{"formula": "DyTi2Co2", "sg": "#139", "case": "ε_[100] = -0.75%, uniaxial", "xc": "GGA-PBEsol", "unit-cell edge length a [Å]": 4.075, "lattice parameter c [Å]": 9.773, "crystal density [g cm⁻³]": 7.696, "average distance from each atom to its closest neighbor [Å]": 2.489, "minimum first-shell distance around Co [Å]": 2.255, "longest center-to-vertex distance in the Co coordination polyhedron [Å]": 2.425}
{"formula": "YScPdCu", "sg": "#216", "xc": "HISS", "bulk modulus B [GPa]": 91}
{"formula": "CeTaSbO", "sg": "#129", "xc": "GGA-PBEsol", "near-Fermi-level density of states (DOS, window half-width ≈ 0.2 eV) [states/eV per atom]": 1.722, "spin polarization near the Fermi level [%]": 87.29, "polycrystalline shear modulus in the Voigt-Reuss-Hill approximation [GPa]": 56.61, "Young's modulus (Voigt–Reuss–Hill average) [GPa]": 144.1, "elastic stiffness constant C11 [GPa]": 170.3, "elastic stiffness constant C12 [GPa]": 119.6}
{"formula": "LuAgO", "sg": "#129", "xc": "HSE", "lowest zone-center optical phonon frequency (negative if imaginary) [cm-1]": 38.05}
{"formula": "Ti6Al3C2N", "sg": "#8", "xc": "HSE", "remark": "without LO-TO splitting", "highest-frequency Γ mode without LO–TO splitting [cm-1]": 707}
{"formula": "MgCd2Hg2Se5", "sg": "I-4m2", "case": "-2.4% uniaxial strain along [110]", "xc": "r²SCAN", "remark": "without LO-TO splitting", "highest-frequency Γ mode without LO–TO splitting [cm-1]": 298}
{"formula": "Cd2Zn3O5", "sg": "R3m", "xc": "r²SCAN", "lowest zone-center optical phonon frequency (negative if imaginary) [cm-1]": 27.57}
{"formula": "YZn2", "sg": "#74", "xc": "HSE", "transverse sound velocity v_t of the polycrystalline aggregate [km s⁻¹]": 2.735, "Debye characteristic temperature from elastic data [K]": 330.4}
{"formula": "alpha-TiPd", "case": "(100) plane strained biaxially by +2.4%, remaining dimensions unchanged", "xc": "DFT-LDA", "near-Fermi-level density of states (DOS, window half-width ≈ 0.2 eV) [states/eV per atom]": 1.194, "avg. Fermi velocity v_F [10⁵ m/s]": 2.847, "energy difference ΔE with respect to the unstrained lattice [meV atom⁻¹]": 19.64, "average in-plane stress (tensile positive) [GPa]": 8.484}
{"formula": "Sc2Zr2Ag", "sg": "I4/mmm", "xc": "SevenNet-0 (machine-learned potential)", "polycrystalline shear modulus in the Voigt-Reuss-Hill approximation [GPa]": 15.04, "Young's modulus (Voigt–Reuss–Hill average) [GPa]": 42.18, "elastic stiffness constant C11 [GPa]": 97.35, "elastic stiffness constant C12 [GPa]": 54.23, "elastic stiffness constant C13 [GPa]": 64.25, "elastic stiffness constant C33 [GPa]": 84.86}
{"formula": "SrCa3Ag6In2", "sg": "#160", "xc": "GGA-PBEsol", "near-Fermi-level density of states (DOS, window half-width ≈ 0.4 eV) [states/eV per atom]": 0.495, "polycrystalline shear modulus in the Voigt-Reuss-Hill approximation [GPa]": 23.17, "Young's modulus (Voigt–Reuss–Hill average) [GPa]": 61.51, "elastic stiffness constant C11 [GPa]": 93.10, "elastic stiffness constant C12 [GPa]": 42.60, "elastic stiffness constant C13 [GPa]": 41.18}
{"formula": "Mg2Zn5STe6", "sg": "#160", "xc": "GGA-PBEsol", "elastic stiffness constant C13 [GPa]": 29.32, "elastic stiffness constant C33 [GPa]": 89.38, "elastic stiffness constant C44 [GPa]": 13.70, "ν_VRH": 0.329, "polycrystalline longitudinal sound velocity [km s⁻¹]": 3.786, "transverse sound velocity v_t of the polycrystalline aggregate [km s⁻¹]": 1.910}
{"formula": "ScPdAs", "sg": "#216", "xc": "r²SCAN", "remark": "doubtful: two programs disagree under PBEsol", "CBM effective mass [m₀]": 1.11}
{"formula": "molybdenum dinitride (MoN2)", "sg": "#187", "case": "under 10 GPa pressure", "xc": "r²SCAN", "calculated electronic band gap [eV]": 1.1}
{"formula": "SbRh3", "sg": "Pm-3m", "xc": "DFT-LDA", "mean atomic volume [Å3/atom]": 15}
{"formula": "InNiO2", "sg": "#12", "xc": "r²SCAN", "near-Fermi-level density of states (DOS, window half-width ≈ 0.4 eV) [states/eV per atom]": 0.426, "spin polarization near the Fermi level [%]": 93.59, "highest zone-center phonon frequency of the computed cell [cm-1]": 512.9}
{"formula": "Sc6CuP2", "sg": "#189", "xc": "HSE", "net magnetic moment μ [μB/atom]": 0.6}
{"formula": "PtZn2Si", "sg": "#194", "case": "using the PtZn2Al cell parameters", "xc": "GGA-PBEsol", "resistivity ρ at 300 K [μΩ·cm]": 23}
{"formula": "Cs2KNaOI2", "sg": "#71", "xc": "r²SCAN", "unit-cell edge length a [Å]": 4.844, "lattice parameter b [Å]": 5.795, "lattice parameter c [Å]": 18.99, "crystal density [g cm⁻³]": 3.724, "average distance from each atom to its closest neighbor [Å]": 2.917, "minimum first-shell distance around O [Å]": 2.422}
{"formula": "Ir2PtNiAl2", "sg": "#99", "xc": "vdW-DF2", "near-Fermi-level density of states (DOS, window half-width ≈ 0.2 eV) [states/eV per atom]": 0.787}
{"formula": "TaSnSe2", "sg": "#187", "xc": "PET-MAD-S 1.6 (machine-learned potential)", "polycrystalline shear modulus in the Voigt-Reuss-Hill approximation [GPa]": 22.67, "Young's modulus (Voigt–Reuss–Hill average) [GPa]": 59.98, "elastic stiffness constant C11 [GPa]": 110.2, "elastic stiffness constant C12 [GPa]": 29.25, "elastic stiffness constant C13 [GPa]": 19.88, "elastic stiffness constant C33 [GPa]": 152.1}
{"formula": "SrCa3Cu", "sg": "Pm-3m", "xc": "r²SCAN", "electron-phonon coupling strength λ": 0.184, "electronic mean free path at room temperature [nm]": 12.67}
{"formula": "Sr5Mg", "sg": "#187", "xc": "HSE", "mean atomic volume [Å3/atom]": 52}
{"formula": "Zn4SSeTe2", "sg": "#8", "xc": "GGA-PBEsol", "transverse sound velocity v_t of the polycrystalline aggregate [km s⁻¹]": 2.231, "Debye characteristic temperature from elastic data [K]": 256.4}